Task: estimate the WC result for F incorporated on the O sublattice (FO) (next to 5 Li and 1 Ru) in Li3 O4 Ru1 in P2/c (1/16 substitution).
Answer: total spin moment ms of the cell 1 Bohr magnetons and largest atomic spin magnetic moment 1.661 Bohr magnetons

Task: estimate the LDA result for the Hf5 Ni1 Ru4(110) surface in P4/mmm (t_film = 9.0 Å).
Answer: DOS within ~0.2 eV of EF 0.741 states/eV per atom

Q: What does N12-SX give for the Al1 C1 O1 Y1(11-20) surface in P63mc (t_film = 6.9 Å)?
A: The ionization energy is 3.70 eV.

Task: estimate the WC result for F6 Ga1 V1 in P-1.
Answer: net spin moment 0.25 μ_B/atom

Task: estimate the r2SCAN result for a neutral Y interstitial in Y4FeGa12 in Im-3m (34-atom cell, from the pure elements) (remark: doubtful).
Answer: E_form 2.61 eV

Task: estimate the r2SCAN result for the C3 Nb2 Ta1 Ti1(11-20) surface in R3m (t_film = 6.2 Å).
Answer: DOS within ~0.2 eV of EF 0.637 states/eV per atom

Q: What does r2SCAN give for Mg3 O1 Sn2 Sr3 in P1?
A: The formation enthalpy is -0.92 eV per atom.

Task: estimate the HSEsol result for the Ge5 Si1(10-10) surface in P-62m (film thickness: 11.9 Å, termination: H).
Answer: calculated minimum vertical band gap 1.757 eV

Task: estimate the HSE03 result for F8 Ni1 Y2 in C2/m.
Answer: calculated bandgap energy 5.91 eV

Task: estimate the PBEsol result for a neutral Sr vacancy (VSr) (site 2 of 2) in Al1 Au1 Sr2 in R3m (52-site supercell).
Answer: DOS within ~0.4 eV of EF 0.822 states/eV per atom

Q: What does rVV10 give for a neutral Mo vacancy (Vac_Mo) (site 1 of 3) in Mo3 Se4 Te4 V1 in P3m1 (36-atom cell, μi = μi(pure element))?
A: The E_form is 3.30 eV.

Task: estimate the r²SCAN+SOC result for Hf incorporated on the Pd sublattice (HfPd) in cubic palladium diselenide (1/8 substitution).
Answer: DOS within ~0.4 eV of EF 0.603 states/eV per atom

Task: estimate the r2SCAN result for Ga incorporated on the Si sublattice (GaSi) in Ge1 Ni3 Pd3 Si2 in P31m (1/6 substitution).
Answer: DOS within ~0.4 eV of EF 0.302 states/eV per atom

Q: What does r2SCAN give for Al3 Ca3 Sn2 Zn1 in P-62m?
A: The volume is 23.2 Å³/atom.

Task: estimate the MGGAC result for Hf incorporated on the In sublattice (HfIn) (site 2 of 2) in Ga5 In2 P7 in Cm (1/4 substitution) (remark: doubtful: the moment doesn't fit the electron count, so bands are partly filled on this k-mesh).
Answer: total spin moment ms of the cell 0.839 Bohr magnetons and largest atomic spin magnetic moment 0.354 Bohr magnetons

Task: estimate the PBEsol result for Sc4P3N in Pm-3m.
Answer: Debye temperature ΘD from the average sound velocity 600.8 K

Q: What does PET-OMat-S (machine-learned potential) give for Fe6NiPtB8 in C2?
A: The formation enthalpy is -0.27 eV per atom.

Task: estimate the HSE12 result for Ag1 Al3 As2 Se2 in P-4m2.
Answer: calculated width of the largest electronic gap close to EF 2.398 eV and calculated gap between the highest occupied and lowest unoccupied levels 2.398 eV

Q: What does HSE06 give for the F8 Fe2 Mn1(101) surface in I-42m (t_film = 8.7 Å) (remark: not the ground state)?
A: The ionization energy is 9.13 eV.

Task: estimate the r²SCAN+SOC result for P incorporated on the Sb sublattice (PSb) (site 3 of 4) in Al2 As1 In3 Sb4 in C2 (1/12 substitution) (remark: doubtful: it includes the strain energy of another functional's geometry).
Answer: ΔE_sub -0.47 eV

Task: estimate the HSE06 result for Ge incorporated on the As sublattice (GeAs) (site 1 of 4) in Al1 As8 Ga7 in Cmm2 (1/16 substitution) (remark: doubtful).
Answer: ΔE_sub 1.75 eV

Task: estimate the TASK result for a two-dimensional structure of PtS2 (platinum disulfide).
Answer: ionization energy 6.66 eV

Task: estimate the HSE06 result for S5 Sc6 Si1 in C2/m.
Answer: calculated bandgap energy 0.00 eV

Task: estimate the r2SCAN result for As2 Hf6 Mn1 in P-62m.
Answer: DOS within ~0.4 eV of EF 0.620 states/eV per atom, spin polarisation in the vicinity of the Fermi level -3.77 % and largest atomic spin magnetic moment 1.921 Bohr magnetons